* SnTe in Pnma, Nd on Sn's site: r²SCAN+rVV10 with HSE06 band edges (remark: 4f levels left out) transition level above valence band (+1/0) 0.46 eV, transition level below conduction band (+1/0) 0.00 eV
* gadolinium scandate in Pnma, (100) surface plane, top layer 2 O, then GdO, from the bulk band edges: DFT-HSE06 ionization energy 7.06 eV
* scheelite strontium tungstate in I41/a, Cl_O center: r²SCAN with HSE06 band edges emission width at 300 K (hole capture at charge 0) 0.63 eV
* Ge2SiO6 in C2/c, H_i center: DD-RSH-CAM transition level above valence band (+1/-1) 6.76 eV, transition level below conduction band (+1/-1) 2.28 eV
* pyrite-type platinum diantimonide, (110) surface plane, top layer PtSb, then Sb: DFT-r2SCAN work function 4.74 eV
* rutile stannic oxide in P42/mnm, N_O center: PBE0 (remark: N_O(+5) can rearrange into a lower defect; N_O(+5) may not be converged; N_O(+4) may not be converged; the host may rearrange around N_O(+4); the host may rearrange around N_O(+5)) transition level above valence band (+5/+4) 0.70 eV
* C17H17ClN2O3 in P-1, V_N center, 2i Wyckoff site with reduced coordinates (0.46, 0.76, 0.42): DD-RSH-CAM transition level above valence band (+1/0) 3.24 eV, transition level below conduction band (+1/0) 2.02 eV, transition level above valence band (0/-1) 3.61 eV, transition level below conduction band (0/-1) 1.66 eV
* TiGeSi in C2/c, dilute B_Si center: DFT-r2SCAN heat of solution at saturation 2.63 eV, change of volume -5.9 Å³ per solute atom
* YScPt2Ga4 in Amm2, (100) surface plane, top layer a half-occupied layer of YPt, then Ga: DFT-r2SCAN surface energy 1.66 J/m2
* β-Mn-type Mo3Al2C, (100) surface plane, top layer a half-occupied layer of MoC, then Al: DFT-r2SCAN tensile surface stress averaged over directions 1.6 N/m
* ordered Hf0.5Ti0.5O2 in I41/a, F_O center, under the most favorable growth conditions for the defect: r²SCAN with HSE06 band edges (remark: further charges may be stable) formation energy with Fermi level at valence band top (charge +1) -3.55 eV, formation energy with Fermi level at valence band top (charge 0) 0.24 eV
* ordered Hf0.5Zr0.5O2 in Pc, Al_Hf-C_O complex, atomically ordered alloy: DFT-HSE06 transition level above valence band (+3/0) 3.44 eV, transition level below conduction band (+3/0) 2.14 eV, transition level above valence band (0/-3) 3.56 eV, transition level below conduction band (0/-3) 2.02 eV
* CdPtGeO5 in C2/c, V_O center, at (0.11, 0.21, 0.62), Wyckoff 8f: r²SCAN with HSE06 band edges (remark: further charges may be stable) zero phonon line (hole capture at charge -1) 1.61 eV, relaxation energy (hole capture at charge -1) 0.43 eV, mean phonon energy (hole capture at charge -1) 47 meV, lower bound on the Huang Rhys factor (hole capture at charge -1) 9.2, classical barrier to nonradiative capture (hole capture at charge -1) 0.80 eV, emission peak if radiative (hole capture at charge -1) 1.17 eV
* BAs in F-43m, Co migration by the interstitial mechanism, zinc-blende, charge +1, unpaired electrons: 2: DFT-r2SCAN migration barrier (in all three dimensions) 1.92 eV
* Y6Ge2Te3S in C2/m, (100) surface plane, top layer Y, then GeTe: r²SCAN+rVV10 surface energy 0.84 J/m2
* ordered Mg0.5Zn0.5O in R-3m, H_i center: r²SCAN with HSE06 band edges (remark: further charges may be stable) transition level above valence band (+1/-1) 4.25 eV, transition level below conduction band (+1/-1) 0.21 eV
* Al4SiO8 in C2/m, neutral V_Al center, under Al-rich conditions, 4i site with fractional coordinates 0.46, 0, 0.28: DFT-r2SCAN defect formation energy 12.58 eV
* m-hafnium dioxide, In_Hf-Sr_Hf complex: PBE0 (remark: the host may rearrange around In_Hf–Sr_Hf(-1)) metastable transition level above valence band (-1/-2) 2.08 eV
* C15 HfZn2 in Fd-3m, (110) surface, ending in Zn over HfZn: DFT-r2SCAN work function 4.42 eV
* Cu6TaNbSe8 in F-43m, V_Ta center: r²SCAN with HSE06 band edges (remark: further charges may be stable) unpaired electrons (charge +1) 0.00, unpaired electrons (charge 0) 1, unpaired electrons (charge -1) 2, unpaired electrons (charge -2) 3
* triiron silicide in Fm-3m, (110) surface plane, top layer Fe3Si, then Fe3Si: DFT-r2SCAN work function 4.73 eV
* trigonal potassium fluorogermanate, Sb_Ge center: r²SCAN with HSE06 band edges transition level above valence band (+1/0) 5.61 eV, transition level below conduction band (+1/0) 3.13 eV, transition level above valence band (0/-1) 6.05 eV, transition level below conduction band (0/-1) 2.69 eV
* CrW2Te2Se4 in Pc, (100) surface plane, top layer Se, then W, Se and Se and, on the other side, top layer Te, then Cr: r²SCAN+rVV10 mean surface energy 0.19 J/m², cleavage energy 24.2 meV/Å², mean tensile surface stress averaged over directions 0.0 N/m
* LaY3Se6 in P21/m, (001) surface plane, top layer Se, then YSe, from the bulk band edges: r²SCAN+rVV10 electron affinity 3.95 eV